Calculated properties

Task: estimate the HISS result for V_O + 2 F near the a-HfO₂/a-InGaZn₄O₇ interface (1.0 Å into the amorphous HfO2 from interface 1) (remark: one site in one model; shallow levels aren't counted).
Answer: stable charge across the gap of amorphous InGaZn4O7 0.00 e